DFT results

crystal, space group, system, functional, remark, result
trigonal Ge3Si2C, No. 156, "(0001) in-plane biaxial strain of -1.5%, no out-of-plane cell relaxation", DFT-PBE, -, calculated E_g 0.00 eV
monoclinic ordered GeS0.125Se0.875, No. 8, "uniaxially strained by -2.25% along [010], zero transverse strain", HSE06@PBE, -, calculated E_g 1.06 eV
tetragonal Ba2CoS2Br2, No. 139, non-spin-polarized, WC, doubtful, density of states within about 0.4 eV of the Fermi energy 0.841 states/eV per atom
monoclinic As2Se3, No. 12, -, PET-MAD-S 1.6+D3(BJ) (machine-learned potential), without LO-TO splitting, highest optical phonon frequency at Γ 254 cm⁻¹
WMoN2, P3m1, -1.6% biaxial strain in the (0001) plane, DFT-PBE, -, average volume per atom 9.9 Å^3/atom
trigonal ordered In0.5Al0.5N, No. 156, "(0001) in-plane biaxial strain of +1%, no out-of-plane cell relaxation", DFT-PBEsol, -, strain energy per atom 2.891 meV atom⁻¹; mean in-plane stress (negative in compression) 3.597 GPa
hexagonal AgAl, No. 187, -, DFT (LDA), -, unit cell dimension a 2.897 Å; c-axis length 4.335 Å; ρ 7.107 g/cm^3; mean nearest-neighbor separation 2.738 Å; shortest bond length from Ag to its first coordination sphere 2.738 Å; maximum first-shell bond length around silver 2.897 Å
trigonal ZrPbS4, No. 156, -, rSCAN, doubtful: it includes the strain energy of another functional's geometry, ΔH_f -0.92 eV per atom